According to r2SCAN+U, La2CoFeO6 (R-3) has an elastic constant (C15) of 12.8 GPa.
At the r2SCAN+rVV10 level, KTcCl3 (C2/c) shows an elastic constant (C44) of 11.6 GPa, an elastic constant (C55) of 13.1 GPa, an elastic constant (C66) of 11.7 GPa, an elastic constant (C15) of 0.1 GPa, an elastic constant (C25) of 9.3 GPa and an elastic constant (C35) of 8.5 GPa.
According to r2SCAN, NaMg2Se2O7H (Pnma) has an elastic constant (C44) of 24.4 GPa, an elastic constant (C55) of 36.3 GPa and an elastic constant (C66) of 10.7 GPa.
According to r2SCAN, CuPtO2 (Pmna) has an elastic constant (C44) of 88.2 GPa, an elastic constant (C55) of 46.2 GPa and an elastic constant (C66) of 36.0 GPa.
At the r2SCAN level, IrNi2W (I-4m2) shows an elastic constant (C11) of 391 GPa, an elastic constant (C12) of 258 GPa, an elastic constant (C13) of 251 GPa, an elastic constant (C33) of 463 GPa, an elastic constant (C44) of 150 GPa and an elastic constant (C66) of 199 GPa.
At the r2SCAN level, Ga2CuY8 (C2/m) shows an elastic constant (C11) of 72.6 GPa, an elastic constant (C12) of 36.2 GPa, an elastic constant (C13) of 40.2 GPa, an elastic constant (C22) of 87.3 GPa, an elastic constant (C23) of 39.1 GPa and an elastic constant (C33) of 69.4 GPa.
According to r2SCAN, Au3Lu (Pmmn) has an elastic constant (C11) of 187 GPa, an elastic constant (C12) of 93.7 GPa, an elastic constant (C13) of 93.2 GPa, an elastic constant (C22) of 146 GPa, an elastic constant (C23) of 112 GPa and an elastic constant (C33) of 207 GPa.
According to r2SCAN+rVV10, AuAlS2 (Ibam) has an elastic constant (C11) of 74.2 GPa, an elastic constant (C12) of 22.8 GPa, an elastic constant (C13) of 21.3 GPa, an elastic constant (C22) of 31.2 GPa, an elastic constant (C23) of 12.1 GPa and an elastic constant (C33) of 113 GPa.
At the r2SCAN level, Y3Mg3CuAuZn (P-6) shows an elastic constant (C11) of 95.6 GPa, an elastic constant (C12) of 42.4 GPa, an elastic constant (C13) of 57.6 GPa, an elastic constant (C33) of 85.7 GPa and an elastic constant (C44) of 47.3 GPa.
According to r2SCAN, Ga4ZnCu3La2 (P-4m2) has an elastic constant (C11) of 166 GPa, an elastic constant (C12) of 31.6 GPa, an elastic constant (C13) of 73.4 GPa, an elastic constant (C33) of 126 GPa, an elastic constant (C44) of 56.9 GPa and an elastic constant (C66) of 36.0 GPa.
According to r2SCAN, Sn3IrCa3 (C2/m) has an elastic constant (C46) of 4.3 GPa.
According to r2SCAN, Ru3W (P-6m2) has an elastic constant (C11) of 509 GPa, an elastic constant (C12) of 259 GPa, an elastic constant (C13) of 200 GPa, an elastic constant (C33) of 614 GPa and an elastic constant (C44) of 141 GPa.
At the r2SCAN+rVV10 level, C12H13NO4 (P-1) shows an elastic constant (C24) of 2.2 GPa, an elastic constant (C25) of 2.4 GPa, an elastic constant (C26) of 1.7 GPa, an elastic constant (C34) of -0.8 GPa, an elastic constant (C35) of 3.3 GPa and an elastic constant (C36) of -0.7 GPa.
At the r2SCAN level, MgHfIn (P63/mmc) shows an elastic constant (C11) of 159 GPa, an elastic constant (C12) of 54.1 GPa, an elastic constant (C13) of 42.1 GPa, an elastic constant (C33) of 186 GPa and an elastic constant (C44) of 68.4 GPa.
According to r2SCAN+rVV10, Y5BTe4 (I4) has an elastic constant (C11) of 126 GPa, an elastic constant (C12) of 34.6 GPa, an elastic constant (C13) of 25.9 GPa, an elastic constant (C33) of 144 GPa, an elastic constant (C44) of 29.7 GPa and an elastic constant (C66) of 33.8 GPa.
At the r2SCAN level, Zr4GaGe3 (Pm) shows an elastic constant (C11) of 259 GPa, an elastic constant (C12) of 67.0 GPa, an elastic constant (C13) of 78.9 GPa, an elastic constant (C22) of 216 GPa, an elastic constant (C23) of 102 GPa and an elastic constant (C33) of 204 GPa.